{"compound": "Ir(111)-(2×2) with 0.25 ML of O in fcc sites", "system": "surface Ir atom (bonded to H and 9 Ir, and to Al of the adsorbate; 1.2 Å below the adsorbate-free surface's top heavy atom; one of 2 alike) beside reacted AlH3(NMe3) (split into C3H11AlN (on Ir and O) and H (on Ir)), coverage 0.98 per nm²", "method": "PBEsol ΔSCF on r²SCAN+rVV10 geometries", "remark": "its lab check passed, but had no case like this; other products may be lower", "core-level Ir 4f7/2 binding energy (from the Fermi level, calibrated to one measured line) [eV]": 60.74, "core-level Ir 4f7/2 binding-energy shift (relative to the substrate's own line) [eV]": -0.07}